formula & case & theory & remark & result \\
\hline
distorted cubic TaN(100) without adsorbates & surface Ta atom (bonded to 5 N, and to Cl of the adsorbate; 0.5 Å below the adsorbate-free surface's top heavy atom; one of 2 alike) beside reacted SOCl2 (split into OS (on Ta) and 2 × Cl (on Ta)), adsorbate coverage of 0.65 per nm² & r2SCAN+rVV10 & the thin slab distorts; the surface is metastable, as it has a lower form; other products may be lower & shortest bond length Ta-N 2.13 Å; longest bond length Ta-N 2.34 Å; bond length Ta-Cl (to the adsorbate) 2.38 Å \\
β-Si3N4 (0001) facet functionalized with NH2 at 6.0/nm² and NH at 6.0/nm² & Ta atom (in C8H21N3Ta; bonded to 3 N, and to N of the surface) of the adsorbed product of the step N-Ta(NtBu)(NEt2)2* + NH3 → N-Ta(NtBu)(NH2)(NEt2)* + HNEt2 (earlier: Ta(NtBu)(NEt2)3 binds at N-H and loses NEt2 as HNEt2), adsorbate coverage of 0.67 per nm² & r2SCAN+rVV10 & the product may have lower forms & shortest bond length Ta-N 1.79 Å; longest bond length Ta-N 1.99 Å; bond length Ta-N (to the surface) 2.00 Å; height above the adsorbate-free surface's top heavy atom 2.0 Å \\
amorphous InGaZnO4 with a surface OH density of 6.9 nm⁻² & Ta atom (in C6H18N3Ta; bonded to 3 N, and to 2 O of the surface) of the adsorbed product of the step O-H* + O-Ta(NMe2)4* → (O)2Ta(NMe2)3* + HNMe2 (earlier: Ta(NMe2)5 binds at O-H and loses NMe2 as HNMe2), adsorbate coverage of 0.86 per nm² & r2SCAN+rVV10 & one small patch, and a learned potential made the glass; the surface is metastable, as it has a lower form; the product may have lower forms & shortest bond length Ta-N 1.94 Å; longest bond length Ta-N 2.01 Å; shortest bond length Ta-O (to the surface) 1.99 Å; longest bond length Ta-O (to the surface) 2.02 Å; height above the adsorbate-free surface's top heavy atom 0.9 Å \\